crystal  space group  theory  result
orthorhombic CuGdO$_{3}$  Pbcm  DFT-r2SCAN  density 7.14 g/cm³; energy above competing phases 5 meV/atom; cohesive energy 5.52 eV/atom
monoclinic MoTeCl3O2F3  #8  r2SCAN+rVV10  volume 18 Å³ per atom
Mo4C3  C2/m  DFT (LDA)  bulk modulus 350 GPa
rhombohedral Nd$_{3}$CaTe$_{4}$  R$\bar{3}$m  r2SCAN, from the optical spectrum  plasma energy of the free electrons 3.15 eV